First-principles data

## the reaction MoH2Cp2* → MoH2(cyclo[CCHCHCHCH])(Cp)* + H* on Si-terminated tetragonal MoSi2(112) precovered with 15.7 Si per nm², 1.65 nm² cell
harmonic transition-state theory on r2SCAN+rVV10//rev-vdW-DF2 results
remark: the same calculation in rev-vdW-DF2 missed its lab check on clean surfaces' barriers; the surface itself rearranges; the layer rearranges into a lower form than its reference; an adsorbed state may be short-lived; the barrier may be far too high, as the path may not begin at the reactant's lowest pose; the search may have missed a lower arrangement of the layer; the layer is metastable; may be too fast, as any rise to the separated fragments isn't counted
log10 of the forward rate constant in s⁻¹ (200 °C): -8.8
log10 of the forward rate constant in s⁻¹ (300 °C): -4.9
log10 of the forward rate constant in s⁻¹ (400 °C): -2.1